r²SCAN gives Cu5ZnP [P4/mmm] a real dielectric function ε1(633 nm) of -10 and an imaginary permittivity ε″ at 633 nm of 11.
r²SCAN gives Ca2RhIrSi2 [Ibam] a real dielectric function ε1(633 nm) of 1.1 and an imaginary permittivity ε″ at 633 nm of 13.
r²SCAN gives Rh5Sn [Cmmm] a real dielectric function ε1(633 nm) of -17 and an imaginary permittivity ε″ at 633 nm of 28.
r²SCAN predicts that Ba2RhIrIn4 [Amm2] has a real dielectric function ε1(633 nm) of -3.3 and an imaginary permittivity ε″ at 633 nm of 14.
r²SCAN gives Sr3Mg7Zn2 [R-3m] a real dielectric function ε1(633 nm) of -12 and an imaginary permittivity ε″ at 633 nm of 9.6.
r²SCAN predicts that Sr2Cu4GaSi3 [P-4m2] has a real dielectric function ε1(633 nm) of -8.2 and an imaginary permittivity ε″ at 633 nm of 10.
r²SCAN gives SrRh4Sb12 [Im-3] a real dielectric function ε1(633 nm) of 17 and an imaginary permittivity ε″ at 633 nm of 26.
r²SCAN gives Rh6PtZn [C2/m] a real dielectric function ε1(633 nm) of -32 and an imaginary permittivity ε″ at 633 nm of 31.